First-principles data

Crystal; Space group; System; Method; Magnitude of the slip displacement vector [Å]
boron arsenide; F-43m, #216; shear displacement of 1/2[1-10] across the (111) slip plane, on the shuffle plane, slip plane stretched equibiaxially by 2%; r2SCAN meta-GGA; 3.451
Cu₃Pt; Pm-3m, #221; shear displacement of 1/6[11-2] across the (111) slip plane, slip between atomic layers separated by 2.13 Å; r2SCAN meta-GGA; 1.504
BeSe; F-43m; slip by 1/6[11-2] on (111), in the glide set; r2SCAN meta-GGA; 2.108
C; Fd-3m; slip by 1/6[11-2] on (111), in the glide set, beside an intrinsic fault, as in twinning; r2SCAN meta-GGA; 1.453
ruthenium; P6₃/mmc, #194; shear displacement of 1/3[-12-10] across the (10-10) slip plane, 2% biaxial compressive strain in the plane; r2SCAN meta-GGA; 2.650
aluminum nitride; P6₃mc, #186; shear displacement of 1/3[-12-10] across the (10-10) slip plane, glide between the more closely spaced pair of atomic layers, 0.90 Å apart; r2SCAN meta-GGA; 3.107
VSi2; P6222; slip by [0001] on (01-10), between atomic planes 0.64 Å apart; r2SCAN meta-GGA; 6.328
silicon carbide; F-43m, #216; shear displacement of 1/6[11-2] across the (111) slip plane, glide set, εzz = +3% with z normal to the slip plane, energies as enthalpies at the resulting constant σzz; r2SCAN meta-GGA; 1.778
beryllium telluride; F-43m, #216; shear displacement of 1/6[11-2] across the (111) slip plane, twinning GSFE path, glide set, starting from a crystal with an intrinsic stacking fault on the adjacent plane; r2SCAN meta-GGA; 2.310
GaP; F-43m; slip by 1/2[1-10] on (111), in the shuffle set, with 10×10²⁰ free holes per cm³; r2SCAN meta-GGA; 3.855
tantalum carbide; Fm-3m, #225; shear displacement of 1/6[-1-12] across the (111) slip plane; r2SCAN meta-GGA; 1.822
Zr; P63/mmc; slip by 1/3[1-100] on (0001), under 2% tensile biaxial strain in the plane; r2SCAN meta-GGA; 1.911
titanium; P6₃/mmc, #194; shear displacement of 1/3[1-100] across the (0001) slip plane, in-plane biaxial strain of +2% (positive = tensile); r2SCAN meta-GGA; 1.729
lead selenide; Fm-3m, #225; shear displacement of 1/2[110] across the (001) slip plane, slip between atomic layers separated by 3.09 Å; r2SCAN meta-GGA; 4.369
ZnO; P63mc; slip by 1/3[1-100] on (0001), in the glide set, under 3% tensile strain along the plane's normal, counting the work against that constant stress; r2SCAN meta-GGA; 1.868